Computed values

| formula | space group | system | theory | result | experiment |
|---|---|---|---|---|---|
| Ca2Os2Ge2C | C2/m | +3.6% shear strain between [010] and [001] | PBEsol | density of states within about 0.2 eV of the Fermi level 0.346 states/eV per atom; energy relative to the unstrained cell 4.043 meV/atom; shear stress 2.024 GPa | - |
| full-Heusler MnCo2Sn | - | -1.5% strain applied along the [110] axis | r²SCAN | density of states within about 0.2 eV of the Fermi level 0.419 states/eV per atom; mean Fermi velocity 4.956 10⁵ m/s; spin polarisation near the Fermi level 21.74 %; largest spin moment on one atom 3.449 μB; energy relative to the unstrained cell 2.248 meV/atom; uniaxial stress, positive in tension -3.673 GPa | unstrained MnCo2Sn (L2_1, Fm-3m): ordered moment 4 μB (for Mn) |